First-principles data

Q: What does DFT-r2SCAN give for rhombohedral Mo13Re3S32Ti4 (R3m, no. 160)?
A: The density is 5.30 g/cm^3, the energy relative to competing phases is 103 meV per atom and the cohesive energy is 4.97 eV per atom.

Q: What does DFT-r2SCAN give for cubic Re4TaZr3 (Im-3m, no. 229)?
A: The net spin moment is 0.00 Bohr magnetons per atom.

Q: What does G0W0 with spin-orbit coupling give for BaSnS3 (Pnma)?
A: The computed bandgap is 1.94 eV.

Task: estimate the DFT-r2SCAN result for Ti2TaC (P21/m) (no spin).
Answer: density 8.22 g/cm^3, cohesive energy 6.74 eV per atom and total DOS at the Fermi energy 0.826 per eV per atom

Task: estimate the r2SCANh result for trigonal Al2O6W (P-31m, no. 162).
Answer: computed bandgap 3.66 eV

Task: estimate the DFT-r2SCAN result for MgCdSi (P1).
Answer: density 4.29 g/cm^3, energy relative to competing phases 66 meV per atom, cohesive energy 2.52 eV per atom and total DOS at the Fermi energy 0.13 per eV per atom

Task: estimate the DFT-r2SCAN result for the (012) surface of NiPd2 (Pnma).
Answer: vacuum work function 4.76 eV

Q: What does r2SCAN+rVV10 give for Hf6AlP2 (Pnma)?
A: The density is 11.49 g/cm^3, the energy relative to competing phases is 100 meV per atom, the cohesive energy is 6.44 eV per atom and the total DOS at the Fermi energy is 0.68 per eV per atom.

Task: estimate the PBEsol+DMFT at 600 K with a fixed double counting, paramagnetic result for orthorhombic CoSn4 (Ccce, no. 68).
Answer: DMFT spectral gap in the paramagnetic state 0.0 eV, effective mass enhancement from dynamical mean-field theory 1.17, DMFT Sommerfeld coefficient C_el/T per formula unit 6.9 mJ/(mol K²), largest unscreened (instantaneous) local moment along one axis within DMFT 1.36 μ_B and largest long-lived local moment along one axis in paramagnetic DMFT 0.13 μ_B

Task: estimate the r2SCAN+U result for orthorhombic CuO6Os2 (Immm, no. 71).
Answer: net spin moment 0.00 Bohr magnetons per atom

Q: What does DFT-HSE06 give for orthorhombic LiN2OYZr (Imm2, no. 44)?
A: The computed bandgap is 2.69 eV.

Task: estimate the the RPA on formation and cohesion (on r2SCAN's orbitals) result for rhombohedral AlInS6Si2 (R3, no. 146).
Answer: RPA cohesive energy 3.94 eV per atom